Calculated properties

compound, symmetry, system, theory, remark, result
alpha-GaN, -, "N antisite on the Ga site, charge +2, Cs symmetry, local vibrational mode: the 3rd highest of 7", r2SCAN meta-GGA, -, harmonic ¹⁴N → ¹⁵N isotope shift for the defect N atom -4.3 cm^-1
"InGaZnO4 (amorphous, quench rate = 270 K/ps)", -, "Ga atom (bonded to 4 O; 3.38 Å from the defect) at an O vacancy (charge +2; the missing O was bonded to 1 In and 3 Zn; nearest metals Zn at 1.9 Å, Zn at 2.1 Å, In at 2.6 Å, Zn at 2.9 Å and Ga at 3.3 Å)", r2SCAN meta-GGA, "not checked against measurements; a learned potential made the glass; includes a lasting rearrangement of the glass; without the cell's charged background, about 0.2 eV higher per unit of positive charge; with the core hole its sign may differ", "Ga 1s XPS binding energy shift (initial-state approximation) referenced to the mean of all Ga sites in the defect-free film -0.53 eV; initial-state contribution to the Ga 1s binding energy shift, referenced to the same atom with no defect present -0.44 eV"
Rh(C2H5)Cl2 adsorbed on Rh(111), -, -, rev-vdW-DF2, -, net QTAIM charge on the adsorbate -0.45 e; work function change upon adsorption at one adsorbate per 1.01 nm² -0.77 eV; maximum harmonic vibrational wavenumber of the adsorbate 3052 cm^-1
β-Si3N4(0001) surface with 6.0 NH2/nm² and 6.0 NH/nm², -, "reaction N-H* + ZnEt2 → N-ZnEt* + C2H6 (first ligand exchange), 1.50 nm² surface cell", rev-vdW-DF2//r2SCAN+rVV10, not checked against measurements, "E_ads before reaction (negative = bound) -0.52 eV; energy of the separated products relative to the separated reactants -0.85 eV; E(separated products, best site found) − E(separated reactants) -1.03 eV; energy of the adsorbed products relative to the separated reactants, before desorption -1.06 eV; energy required to desorb the gaseous product 0.21 eV"
extra Cu atom in low-density amorphous SiO2, -, "charge state +1, EF at midgap, averaged over the lowest-energy site of each cell", DD-PBE0 on r2SCAN geometries, not checked against measurements; the glass is a bond-switching model, formation energy with μ_Cu set to the energy of an isolated Cu atom -2.15 eV
an adlayer of CH on Co/Si-terminated CoSi2(110), -, 1.21 nm² cell, rev-vdW-DF2, not checked against measurements; the surface itself rearranges; lies above a mixture of thinner and denser layers in rev-vdW-DF2, "integral formation energy per adsorbate at 7.4 nm⁻², CH4(g)/H2(g) references 1.35 eV"
baddeleyite-type HfO2, -, "F incorporated on the O sublattice complexed with C incorporated on the O sublattice, charge +2, spin 1/2, on the O site with 3 Hf at a mean 2.08 Å and the O site with 3 Hf at a mean 2.08 Å, about C1 symmetry, nucleus: O with 4 Hf at 2.12 to 2.25 Å, 3.19 Å from the atom with the most spin", HSE06 hybrid DFT, -, oxygen-17 hyperfine interaction tensor eigenvalue closest to zero -4.40 MHz; intermediate-magnitude principal value of the ¹⁷O hyperfine tensor -4.45 MHz; largest-magnitude principal value of the ¹⁷O hyperfine tensor -10.8 MHz; core spin-polarisation contribution to A_iso(¹⁷O) 1.49 MHz
the gas-phase reaction Ru(chd)(CO)2 + Si(NH2)4 → RuH(NHSi(NH2)3)(chd)(CO)2, -, "second reactant: a molecular model of an amino group; surface modeled: silicon nitride; chd: 1,3-cyclohexadiene", PBE0-D3(BJ)//ωB97X-D3(BJ), not checked against measurements, enthalpic barrier at 298 K from infinitely separated reactants along the singlet reaction path 82.2 kJ/mol
one Ca atom on substrate-free monolayer 1H-MoS2 with an isolated O_S point defect in the top S sublayer, -, -, r2SCAN+rVV10, not checked against measurements; assumes that the spin changes freely, "through-sheet diffusion barrier from above, starting at the landing site 6.48 eV; through-layer migration barrier for an atom landing on the lower face, relative to its landing site 5.55 eV"
pair of neutral B and As atoms in vacuum, -, "lowest electronic state found, head-on collision, vs. center-of-mass energy", scalar-relativistic ωB97M-V, not checked against measurements, r_min at 1 eV 1.409 Å; r_min at 3 eV 1.339 Å; r_min at 10 eV 1.195 Å; r_min at 30 eV 0.996 Å; r_min at 100 eV 0.736 Å; r_min at 300 eV 0.532 Å
TiN, Fm-3m, under [100] uniaxial compressive stress, r2SCAN meta-GGA, past the first instability in r2SCAN, lateral strain ε_lat normal to the plane containing the load axis and [010] at 26% longitudinal compressive strain 9.1 %; lateral strain ε_lat normal to the plane containing the load axis and [010] at 28% longitudinal compressive strain 11.2 %; lateral strain ε_lat normal to the plane containing the load axis and [010] at 30% longitudinal compressive strain 14.5 %
4H-SiC, P63mc, "Ta incorporated on the C sublattice, Wyckoff site 2a, coordination number 4 with Si ligands, mean distance 1.89 Å, each chemical potential equal to the energy per atom of the pure element", rev-vdW-DF2 with HSE06 band edges, not converged with the cell's size; not checked against measurements, defect formation energy at mid-gap 8.52 eV; thermodynamically stable charge state at EF = E_VBM + Eg/2 1 e
amorphous In-Ga oxide (In:Ga = 2:1), -, "O atom (bonded to 2 In and 1 Ga; 2.62 Å from the defect) at an O vacancy (charge +2; the missing O was bonded to 2 In and 2 Ga; nearest metals Ga at 2.2 Å, In at 2.6 Å, In at 2.7 Å, Ga at 2.7 Å and Ga at 3.4 Å)", r2SCAN meta-GGA, such values missed their lab check; a learned potential made the glass, nuclear quadrupole coupling constant C_Q of ¹⁷O 5.72 MHz; asymmetry ηQ of the quadrupole coupling tensor 0.48
compacted SiO2 glass, -, "reaction Si-O + H2O → Si-OH + H-O of one molecule with one Si-O bond, product structure from scission of a representative 1.62 Å bond in a 137° Si–O–Si bridge, target Si originally bound to 4 O, departing O to 2 Si", r2SCAN+rVV10, the glass is a bond-switching model; other bonds change too; the attacked bond doesn't fully break, Si–O distance (attacked atom to leaving atom) 1.94 Å; internuclear distance r between the attacked silicon and the oxygen of the attacking molecule 1.72 Å; separation of the migrating hydrogen from the molecule-derived oxygen 3.12 Å; distance between the leaving O and the transferred H 0.97 Å
nitrogen-containing SiO2 on the ±(0001) surfaces of 4H-SiC, -, O atom (bonded to 3 Si at 1.82 to 1.86 Å; 4.2 Å from the defect's centre; 1.0 Å into the amorphous SiO2 from the interface at the Si face (0001) of 4H-SiC) at an O vacancy (charge +2; 3.0 Å into the amorphous SiO2 from the interface at the Si face (0001) of 4H-SiC) in a stack, PBEsol ΔSCF on HSE06 geometries, atoms' shifts narrowly missed their lab check; one small model of the interface; not converged with the cell's size, ΔEB(O 1s) referenced to the average line position inside the a-SiO2 layer without the defect 1.80 eV; initial-state contribution to the O 1s core-level shift relative to the mean line position inside defect-free amorphous SiO2 3.02 eV
additional ruthenium atom in the amorphous Pd80Si20 matrix, -, "geometry-optimized from the largest cavities, site average", RPBE on r2SCAN geometries, not checked against measurements; a learned potential made the glass; other atoms move most in some hops; the electronic state varies in some hops, solution energy at the transition state of the lowest-barrier hop (bulk Ru reference) 2.43 eV
Er-substituted wurtzite GaN (33.3% cation-site substitution), -, "no applied stress, one quasirandom Ga32Er16N48 supercell, single-domain homogeneous reversal by way of the h-BN-type structure", r2SCAN+rVV10, -, mean anion–cation relative displacement 1.175 Å; average effective charge carried by an anion during switching -3.02 e
elementary step acac* + HCOOH* -> Hacac* + HCOO* on the Ir(111) surface, -, "Hacac: acetylacetone (enol), acac: acetylacetonate", rev-vdW-DF2, this method missed its lab check, transition-state energy relative to the separately adsorbed reactants 0.07 eV
boron substituted for silicon at the (111) twin boundary in MnP-structured NiSi, -, 1 solute atom per 1.14 nm², r2SCAN meta-GGA, not checked against measurements, "segregation energy at the most stable site, relative to a substitutional site in bulk NiSi (negative = favorable segregation) -0.51 eV"
clean Pt(111), -, "one impact of a neutral 6.8 eV Xe atom, incidence angle 30° from the surface normal, impact parameters 0.97 and 1.60 Å to two top-layer Pt atoms, slab at 0 K, depth measured from the topmost host atom, positive inward", r2SCAN molecular dynamics, "one trajectory, not a mean", E_kin of the projectile at 129.1 fs 2.42 eV; E_kin of the projectile at 165.1 fs 2.82 eV; E_kin of the projectile at 195.1 fs 2.91 eV; E_kin of the projectile at 225.1 fs 2.90 eV; E_kin of the projectile at 285.1 fs 2.84 eV; E_kin of the projectile at 315.1 fs 2.81 eV
gas-phase dissociation Hf(SiMe3)(OMe)3⁻ → Hf(SiMe3)(OMe)2 + OCH3⁻, -, -, ωB97M-V//ωB97X-D3(BJ), not checked against measurements; the ion is at best metastable; a dipole-bound anion wouldn't show in this basis, energy change on dissociation at 0 K 3.63 eV
oxygen vacancy in amorphous In–Ga–Zn–O (In:Ga:Zn = 3:2:1), -, model 6 (174 atoms/cell), DD-PBE0 + transition-state theory with r2SCAN prefactors, a learned potential made the glass; not checked against measurements, "log10 of the defect diffusion coefficient in cm²/s at 100 °C, with the Fermi level at the CBM and trapping at charge 0 -20.4; log10 of the defect diffusion coefficient in cm²/s at 200 °C, with the Fermi level at the CBM and trapping at charge 0 -16.0; log10 of the defect diffusion coefficient in cm²/s at 300 °C, with the Fermi level at the CBM and trapping at charge 0 -13.1; log10 of the defect diffusion coefficient in cm²/s at 400 °C, with the Fermi level at the CBM and trapping at charge 0 -11.0"
"NMe3 adsorbed on bare cubic TaN(100), distorted", -, "undissociated, 0.65 molecules/nm²", vdW-DF2, "the same calculation in r2SCAN+rVV10 missed its lab check; the thin slab distorts; the surface is metastable, as it has a lower form", "adsorption energy, negative when adsorption is favourable -1.00 eV"
a single Cu adatom on Co(0001) with Ni in a quarter of its top layer, -, -, RPBE, the added element's arrangement is assumed, "shortest adatom–Ni bond length at the saddle point of the hop with the lowest activation energy 2.36 Å; height h at the TS of the most favorable hop, above the top atom of the clean surface 1.93 Å; Bader charge at the transition state for the most favourable hop 0.02 e; absolute value of the Hirshfeld-projected spin moment on the adatom, easiest-hop TS 0.05 Bohr magnetons"
bare AlN(10-10), -, "C atom (in C5H7O2; bonded to H and 2 C) of reacted acetylacetone (enol) (split into C5H7O2 (on Al and N) and H (on N)), coverage 1.08 per nm²", HSE06 ΔSCF on r2SCAN+rVV10 geometries, "its lab check passed, but had no case like this; other products may be lower", "EB(C 1s) (adsorbate-free surface E_vac = 0, calibrated to one experimental line) 288.15 eV"
wurtzite Zn0.67Mg0.33O(0001) film sandwiched between two Pt(111) electrodes under short-circuit boundary conditions, -, "8 cation layers thick, ordered alloy with minority cations in zigzag chains, fcc Pt strained to match the film, abrupt interfaces, single domain", RPBE on r2SCAN+rVV10 geometries, not checked against measurements; a band edge may be pinned at the Fermi level, internal electric field along the film normal (positive along the polarization) 3.1 MV/cm
the gas-phase dissociative electron attachment e⁻ + BMe3(NH3) → BMe2(NH3)⁻ (as loosely held pieces) + CH3, -, -, r2SCAN-D4//ωB97X-D3(BJ), not checked against measurements, thermochemical threshold Eth(0 K) 4.45 eV
gas-phase reaction SiMe3(NMe2) + HF → SiMe2F(NMe2) + CH4, -, -, PBE0-D3(BJ), not checked against measurements; the barrier from the reactants' complex may be much higher, "HTS − ΣH(separated reactants) at 298 K, one step 118.7 kJ/mol; entropic term ΔS‡ of the one-step barrier at 298 K and 1 bar, measured from separated reactants -164 J/(mol K)"
oxygen vacancy (V_O) close to the interface between amorphous HfO2 and amorphous InGaZnO4, -, "at a depth of 2.4 Å in amorphous InGaZnO4 from interface 1, with 1 Ga, 2 In and 1 Zn nearest neighbors", HSE06 hybrid DFT, one site in one model; one charge is only metastable; the glass itself may hold the carrier; includes a wider rearrangement of the stack; not converged with the cell's size; a lower structure may be missing; this method missed its lab check, Fermi level above the amorphous InGaZnO4 VBM at which charge states +2 and +1 have equal formation energy 3.58 eV; conduction band minimum of amorphous InGaZnO4 minus the (+2/+1) charge transition level -0.96 eV; Fermi level above the amorphous HfO2 VBM at which charge states +2 and +1 have equal formation energy 3.33 eV; conduction band minimum of amorphous HfO2 minus the (+2/+1) charge transition level 2.23 eV; Fermi level above the amorphous InGaZnO4 VBM at which charge states +2 and 0 have equal formation energy 2.98 eV; conduction band minimum of amorphous InGaZnO4 minus the (+2/0) charge transition level -0.36 eV
amorphous Al2O3 with 7.2 OH per nm², -, "reaction Mo(cht)(CO)3 → Mo(cht)(CO)2* + CO (Mo(cht)(CO)3 = tricarbonyl(cycloheptatriene)molybdenum) at a full inhibitor layer of bis(dimethylamino)dimethylsilane (bound by SiMe2(NMe2)2 + H* → SiC4H12N* + C2H7N; 1.8 per nm²), 1.11 nm² cell, gas at 10 Pa", transition-state theory on rev-vdW-DF2//r2SCAN+rVV10, "not checked against measurements; from a constrained structure, not a true saddle; one patch of a glass that a learned potential made; the constraint may raise the top; the slab has a lower form; with estimated vibrations", "log10 of the net turnover frequency in s⁻¹ at 150 °C, neglecting competing reactions -26.7; log10 of the net turnover frequency in s⁻¹ at 250 °C, neglecting competing reactions -22.1; log10 of the net turnover frequency in s⁻¹ at 350 °C, neglecting competing reactions -18.9"
La-substituted wurtzite Al0.75Sc0.25N (16.7% cation-site substitution), -, "zero stress, one Al28Sc12La8N48 special quasirandom structure (SQS), single-domain", r2SCAN meta-GGA, the same calculation in r2SCAN+rVV10 missed its lab check, "d33 16.5 pm/V; d31 -7.2 pm/V; d15 -8.0 pm/V; effective d33,f of a film clamped by its substrate, along c 9.01 pm/V"
aqueous cleavage of the Si-O bond of SiF2-O in the ring SiF2O(SiH2O)2 (a cluster model of strained SiO2) by acid hydrolysis with H3O⁺, -, "3 added explicit waters, c(etchant) = 1 mol/L, along the associative path", ωB97M-V/C-PCM//B3LYP-D4, "this method missed its lab check; probably too high, as the hydronium must stay beside the bond", largest free energy barrier at 25 °C measured from the reactants or any preceding minimum 81.3 kJ/mol; log10 of the per-bond transition state theory rate in s⁻¹ at 25 °C in 1 M etchant -1.5